Simulation summary

We ran DFT-r2SCAN on CaMg2Au4 (space group I4/mmm) and found that its current spin polarization P (majority minus minority) is 0.00 %, its smallest principal value of the plasma frequency tensor is 5.14 eV, its max. eigenvalue of the ωp tensor is 5.59 eV, its ρ0λ is 16.6 10⁻¹⁶ Ω m², its minimum ρλ over the transport axes is 15.7 10⁻¹⁶ Ω m² and its resistivity–mean free path product along the least favorable axis is 19.0 10⁻¹⁶ Ω m².
When orthorhombic HfMoN2 (space group Pnma, No. 62) is calculated with DFT-r2SCAN, the current spin polarization P (majority minus minority) is 0.00 %, the smallest principal value of the plasma frequency tensor is 2.53 eV, the max. eigenvalue of the ωp tensor is 3.80 eV, the ρ0λ is 23.1 10⁻¹⁶ Ω m², the minimum ρλ over the transport axes is 16.9 10⁻¹⁶ Ω m² and the resistivity–mean free path product along the least favorable axis is 31.8 10⁻¹⁶ Ω m².